First-principles data

rev-vdW-DF2 predicts that Zr4Pt2NiPd (Pm, monoclinic) ((001)-plane biaxial strain: +1.6%) has a density of states within about 0.2 eV of the Fermi level of 0.811 states/eV per atom.
PBEsol predicts that Sr2Pt3LiSn4 (P-4m2, tetragonal) (lattice parameters set to Sr2Pt3CuSn4 values) (remark: doubtful) has a density of states within about 0.2 eV of the Fermi level of 0.449 states/eV per atom.
r²SCAN gives C7H5Br2NO2 (P-1, triclinic) (remark: doubtful: it includes the strain energy of another functional's geometry) a formation energy of -0.19 eV/atom.
HSE06 predicts that Sb4MnSe8 (R-3m, rhombohedral) (lattice parameters set to Ti4MnSe8 values) has a largest spin moment on one atom of 4.019 μB.
MACE-MPA-0 (machine-learned potential) gives CsCaSbCl6 (P312, trigonal) ((0001)-plane biaxial strain: -0.5%) an energy relative to the unstrained cell of 0.159 meV/atom and a mean in-plane stress, positive in tension of -0.129 GPa.
r²SCAN gives Au2NiSn (R3m, rhombohedral) a density of states within about 0.2 eV of the Fermi level of 0.521 states/eV per atom and a mean Fermi velocity of 6.497 10⁵ m/s.
PBEsol+DMFT predicts that MnPd3Co3Pt (P4mm) (on the lattice of MnFe3Co3Pt) has a largest lasting moment of a d shell in the paramagnet of 3.318 μB and a largest instantaneous moment of a d shell of 3.538 μB.
WC predicts that TiSSe (I212121, orthorhombic) has a hole mass (harmonic mean over directions) of 0.763 m_e.
WC gives La2AlTe (R-3m, rhombohedral) a density of states within about 0.2 eV of the Fermi level of 0.639 states/eV per atom and a mean Fermi velocity of 3.548 10⁵ m/s.
PBEsol predicts that BaIn2SnO6 (R-3, rhombohedral) (remark: doubtful) has a hole mass (harmonic mean over directions) of 2.258 m_e.
PBEsol+DMFT predicts that FePSe4 (C2/m, monoclinic) has a largest lasting moment of a d shell in the paramagnet of 1.171 μB, a largest instantaneous moment of a d shell of 1.899 μB and a mass enhancement of the quasiparticles of 3.359.
rev-vdW-DF2 gives CdGeBr4 (C2/m, monoclinic) a volume of 29.3 Å³/atom.